NbVO5 [Cc], N substituting for O (site 5 of 5), 10% N | DFT (LDA) | net spin moment of the cell: 1 μB | largest spin moment on one atom: 0.255 μB
tungsten(IV) telluride, substitutional Sc on the W site in a sheet, 1 in 12 | DFT (PBE) (remark: doubtful) | net spin moment of the cell: 0.500 μB | largest spin moment on one atom: 0.043 μB
tetragonal strontium acetylide, substitutional La on the Sr site, 1 in 8 | rVV10 (remark: doubtful: the moment doesn't fit the electron count, so bands are partly filled on this k-mesh) | net spin moment of the cell: 0.555 μB | largest spin moment on one atom: 0.034 μB
MgCdZnO3 [No. 156], substitutional N on the O site (site 5 of 6), 1 in 18 | DFT (PBE) | net spin moment of the cell: 0.958 μB | largest spin moment on one atom: 0.599 μB
Sn2S3Te [No. 46], substitutional Sb on the Sn site (next to 4 S and 2 Te), 1 in 8 | vdW-DF-cx (remark: doubtful) | net spin moment of the cell: 0.126 μB | largest spin moment on one atom: 0.045 μB
MoSSe [No. 187], substitutional Sb on the Se site, 1 in 8 | DFT (PBE) (remark: doubtful) | net spin moment of the cell: 0.205 μB | largest spin moment on one atom: 0.024 μB
15R-carborundum, neutral C monovacancy (site 5 of 5), 70-atom cell | DFT (PBEsol) | net spin moment of the cell: 2 μB | largest spin moment on one atom: 0.092 μB
Mo2SeTe3 [No. 156], neutral Se monovacancy, 24-atom cell | rev-vdW-DF2 | net spin moment of the cell: 0.010 μB | largest spin moment on one atom: 0.003 μB
Mo2S2SeTe, substitutional Fe on the Mo site (next to 3 S, 2 Se and 1 Te) in a sheet, 25% Fe | DFT (LDA) | net spin moment of the cell: 2 μB | largest spin moment on one atom: 1.604 μB
In4Ga3AlN8 [P3m1], neutral In interstitial, 48-atom cell | DFT (r2SCAN) (remark: doubtful: the moment doesn't fit the electron count, so bands are partly filled on this k-mesh) | net spin moment of the cell: 0.888 μB | largest spin moment on one atom: 0.127 μB
copper chromium disulfide [No. 160], substitutional Ni on the Cr site, 1 in 7 | DFT (PBE) | net spin moment of the cell: 19 μB | largest spin moment on one atom: 2.867 μB
lithium aluminum disulfide [No. 160], substitutional Sn on the Al site, 1 in 7 | PW91 | net spin moment of the cell: 0.997 μB | largest spin moment on one atom: 0.172 μB